Within DFT (r2SCAN), tetragonal Y2Cu2O2TeSe in P4mm is found to have a non-SOC r2SCAN band gap of 1.57 eV.